First-principles data

* non-polar orthorhombic (Pbcn) HfO2 with Al on 6.25% of the cation sites and compensating vacancies on 1.56% of the O sites, with the dopants filling adjacent cation planes in turn, normal to the polar phase's b axis, no applied stress or strain, modeled with a Hf₃₀Al₂O₆₃ cell: r²SCAN+rVV10 (remark: not checked against measurements) shortest edge of the pseudocubic cell 4.896 Å, middle edge of the pseudocubic cell 5.168 Å, longest edge of the pseudocubic cell 5.651 Å
* monoclinic HfO₂, space group P21/c, doped with calcium (3.12% of cation sites) and containing 1.56% compensating oxygen vacancies, film constrained in plane to the (111) net of the polar phase, biaxially strained by +1%, own lowest-energy orientation, alloy modeled by one Hf₃₁CaO₆₃ SQS: DFT-r2SCAN (remark: not checked against measurements) shortest edge of the pseudocubic cell 4.934 Å, middle edge of the pseudocubic cell 5.099 Å, longest edge of the pseudocubic cell 5.295 Å